{"compound": "gaseous Si2Br6⁻", "system": "doublet, anion of: hexabromodisilane", "method": "ωB97X-D3(BJ)", "highest Hirshfeld-partitioned spin population at a single Si center": 0.30}